First-principles data

compound	system	method	remark	C_Q(¹⁷O) [MHz]
melt-quenched amorphous InGaZnO$_{4}$ (quench rate 270 K/ps)	O atom (bonded to 1 In, 1 Ga and 1 Zn at 1.83 to 2.13 Å), defect-free, quenched sample 1	HSE06 on r2SCAN geometries	such values missed their lab check; a learned potential made the glass	5.42